DFT results

Crystal; Space group; Functional; Remark; Result
SrMoCoP2; I-4m2, tetragonal; r2SCAN; With all its spins parallel, the crystal lies 22 meV per spin above this order in r2SCAN, which is far more than in the model. So its spins don't follow the model, and none of these values can be relied on; mean spins with what they induce (Co) 1.34 μB
KMnInBr4; P2_1/m, monoclinic; r2SCAN+U+rVV10; -; mean spins with what they induce (Mn) 5 μB
Na2CoGeO4; Pmn2_1, orthorhombic; r2SCAN+U; -; mean spins with what they induce (Co) 3 μB
HgCoBr4; P-42c; r2SCAN+U+rVV10; -; mean spins with what they induce (Co) 3 μB
KFe3(SO4)2(OH)6; R-3m, rhombohedral; r2SCAN+U; -; mean spins with what they induce (Fe) 5 μB
ZrMn4Si2; P4_2/mnm, tetragonal; r2SCAN; -; mean spins with what they induce (Mn) 2.79 μB
NaLiMnCl6; P312, trigonal; r2SCAN+U; -; mean spins with what they induce (Mn) 3 μB
FePO4·2H2O; P2_1/c, monoclinic; r2SCAN+U; -; mean spins with what they induce (Fe) 5 μB
BaV2F8; C2/m, monoclinic; r2SCAN+U; -; mean spins with what they induce (V) 2 μB
K3GdP2; Ibam; r2SCAN+rVV10; -; mean spins with what they induce (Gd) 7 μB
Ca2NiRh2; Immm, orthorhombic; r2SCAN; -; mean spins with what they induce (Rh) 0.33 μB
Rb3Sc2TiTe6; C2/m, monoclinic; r2SCAN+rVV10; -; mean spins with what they induce (Ti) 1 μB
La2Mn2Ge2N; C2/m, monoclinic; r2SCAN; With all its spins parallel, the crystal lies 152 meV per spin above this order in r2SCAN, which is far more than in the model. So its spins don't follow the model, and none of these values can be relied on; mean spins with what they induce (Mn) 3.54 μB
LiMgCoF6; P42nm; r2SCAN+U; -; mean spins with what they induce (Co) 4 μB
CaNi4Ag; F-43m, cubic; r2SCAN; -; mean spins with what they induce (Ni) 0.46 μB
Y2MnGaC; P4/mmm, tetragonal; r2SCAN; -; mean spins with what they induce (Mn) 3.37 μB
Ba3MgRe2O9; P-3m1, trigonal; r2SCAN; -; mean spins with what they induce (Re) 1.5 μB
Cs2NbBr4F2; C2/m; r2SCAN+rVV10; -; mean spins with what they induce (Nb) 1 μB
InVBr3; Pnma; r2SCAN+U+rVV10; -; mean spins with what they induce (V) 3 μB
Sr2AlIrO6; Fm-3m, cubic; r2SCAN; With all its spins parallel, the crystal lies 24 meV per spin above this order in r2SCAN, which is far more than in the model. So its spins don't follow the model, and none of these values can be relied on; mean spins with what they induce (Ir) 1.68 μB
ScMnCuSi2; I-4m2; r2SCAN; -; mean spins with what they induce (Mn) 3.32 μB
NiAl2S4; R-3m, rhombohedral; r2SCAN+rVV10; -; mean spins with what they induce (Ni) 2 μB
AgCoInF6; P-31c, trigonal; r2SCAN+U; -; mean spins with what they induce (Co) 3 μB
ZrTi2Ga2; P4/mbm, tetragonal; r2SCAN; With all its spins parallel, the crystal lies 24 meV per spin above this order in r2SCAN, which is far less than in the model. So its spins don't follow the model, and none of these values can be relied on; mean spins with what they induce (Ti) 1.16 μB
Sc4Sb3; I-43d, cubic; r2SCAN; -; mean spins with what they induce (Sc) 0.73 μB
LiTl2VCl6; C2/m, monoclinic; r2SCAN+U+rVV10; -; mean spins with what they induce (V) 2 μB
Ag2MnSnTe4; I-42m, tetragonal; r2SCAN+rVV10; -; mean spins with what they induce (Mn) 5 μB
RhF4; Cmmm, orthorhombic; r2SCAN+rVV10; -; mean spins with what they induce (Rh) 1 μB
KLiFe2P2; P4mm; r2SCAN; -; mean spins with what they induce (Fe) 2.73 μB
β-NiC2O4; -; r2SCAN+U; -; mean spins with what they induce (Ni) 2 μB
YCoSn; C2/m; r2SCAN; With all its spins parallel, the crystal lies 5.8 meV per spin above this order in r2SCAN, which is far less than in the model. So its spins don't follow the model, and none of these values can be relied on; mean spins with what they induce (Co) 0.41 μB
Rb3FeO3; C2/m, monoclinic; r2SCAN; -; mean spins with what they induce (Fe) 4.88 μB